{"formula": "Nb₄N₃", "sg": "I4/mmm", "case": "hafnium impurity atoms dissolved, rich limits set by the pure elements or spontaneous vacancies, ignoring other compounds", "xc": "r2SCAN", "remark": "this method missed its lab check", "equilibrium activation energy of diffusion by Nb vacancies, from its most stable site (Nb-rich) [eV]": 5.59, "equilibrium activation energy of diffusion by Nb vacancies, from its most stable site (N-rich) [eV]": 3.96}
{"formula": "NbC", "sg": "Fm-3m", "case": "dissolved Sc, rich limits set by the pure elements or spontaneous vacancies, ignoring other compounds", "xc": "r2SCAN", "remark": "this method missed its lab check; this route is in doubt", "equilibrium activation energy of diffusion by Nb vacancies, from its most stable site (Nb-rich) [eV]": 8.22, "equilibrium activation energy of diffusion by Nb vacancies, from its most stable site (C-rich) [eV]": 8.16}
{"formula": "niobium nitride", "sg": "P6̄m2", "case": "silver impurity atoms dissolved, rich limits set by the pure elements or spontaneous vacancies, ignoring other compounds", "xc": "optB86b-vdW on r²SCAN geometries", "remark": "the same calculation in r2SCAN missed its lab check", "equilibrium activation energy of diffusion by Nb vacancies, from its most stable site (Nb-rich) [eV]": 5.83, "equilibrium activation energy of diffusion by Nb vacancies, from its most stable site (N-rich) [eV]": 3.16}